W impurity at the bcc Mo Σ5 (310)[001] symmetric tilt GB, substitutional at Mo site, 1.27 solute atoms/nm²
functional: PBEsol + Landauer transport
remark: the same calculation in r2SCAN missed its lab check on pure metals' clean boundaries; the solute hardly binds there; the solute's site lies off the boundary plane; may not be converged
increase in resistance-area product over the clean boundary: 0.001 fΩ m²
areal resistance: 0.638 fΩ m²
average reflection probability R: 44.7 %
conductance per area from the Landauer formula: 0.7000 ×10¹⁵ S/m²

N at the Σ13 (320)[001] symmetric tilt grain boundary in fcc Cu, interstitial, 4.34 solute atoms per nm²
functional: PBEsol + Landauer transport
remark: the same calculation in r2SCAN missed its lab check on pure metals' clean boundaries; may not be converged
increase in resistance-area product over the clean boundary: 0.61 fΩ m²
areal resistance: 0.726 fΩ m²
average reflection probability R: 45.9 %
conductance per area from the Landauer formula: 0.6323 ×10¹⁵ S/m²

interstitial B at the Σ3 (112)[1-10] symmetric tilt grain boundary in CsCl-type RuAl, 4.59 solute atoms per nm²
functional: LAK + Landauer transport
remark: the same calculation in r2SCAN missed its lab check on pure metals' clean boundaries; may not be converged
increase in resistance-area product over the clean boundary: 0.871 fΩ m²
areal resistance: 1.57 fΩ m²
average reflection probability R: 68.1 %
conductance per area from the Landauer formula: 0.4346 ×10¹⁵ S/m²

fcc Ir Σ3(111)[1-10] symmetric tilt GB (coherent twin) with Si solute, substitutional at Ir site, 5.21 solute atoms/nm²
functional: r2SCAN + Landauer transport
remark: this method missed its lab check on pure metals' clean boundaries; may not be converged
increase in resistance-area product over the clean boundary: 0.391 fΩ m²
areal resistance: 0.489 fΩ m²
average reflection probability R: 48.1 %
conductance per area from the Landauer formula: 0.9832 ×10¹⁵ S/m²

Σ7(321)[-111] symmetric tilt GB of CsCl-type NiAl with S replacing Al, boundary loaded with 3.26 solute atoms per nm²
functional: PBEsol + Landauer transport
remark: the same calculation in r2SCAN missed its lab check on pure metals' clean boundaries; the solute changed the boundary's structure; may not be converged
increase in resistance-area product over the clean boundary: 0.019 fΩ m²
areal resistance: 0.729 fΩ m²
average reflection probability R: 43.3 %
conductance per area from the Landauer formula: 0.5948 ×10¹⁵ S/m²

nitrogen impurity at the Σ5 (210)[001] symmetric tilt boundary in fcc rhodium, interstitial impurity, 3.1 impurity atoms per nm²
functional: LAK + Landauer transport
remark: the same calculation in r2SCAN missed its lab check on pure metals' clean boundaries
increase in resistance-area product over the clean boundary: 0.089 fΩ m²
areal resistance: 0.391 fΩ m²
average reflection probability R: 48.1 %
conductance per area from the Landauer formula: 1.231 ×10¹⁵ S/m²

Ta solute at the (11-24)[1-100] STGB in hcp Ru, substitutional at Ru site, 1.55 solute atoms/nm²
functional: PBEsol + Landauer transport
remark: the same calculation in r2SCAN missed its lab check on pure metals' clean boundaries; may not be converged
increase in resistance-area product over the clean boundary: -0.008 fΩ m²
areal resistance: 0.734 fΩ m²
average reflection probability R: 56.3 %
conductance per area from the Landauer formula: 0.7671 ×10¹⁵ S/m²

interstitial O at the asymmetric 104° grain boundary (2 -3 5)/(-1 0 -1) in MnP-type NiSi, site ranked 19 of 156 from the most stable by a learned potential, 0.79 solute atoms per nm²
functional: PBEsol + Landauer transport
remark: the same calculation in r2SCAN missed its lab check on pure metals' clean boundaries; may depend on the cell's size; may not be converged
increase in resistance-area product over the clean boundary: 0.11 fΩ m²
areal resistance: 1.96 fΩ m²
mean electron reflection probability for incidence from the (2 -3 5) grain: 52.5 %
mean electron reflection probability for incidence from the (-1 0 -1) grain: 56.1 %
conductance per area from the Landauer formula: 0.2773 ×10¹⁵ S/m²